Calculated properties

Compound  Symmetry  System  Functional  E − E(Amm2 order, 38% unlike pairs) [meV/atom]
Al₈As₃P₅  Amm2, orthorhombic  Amm2 order with 54% unlike pairs  MACE-MPA-0 (machine-learned potential)  0.434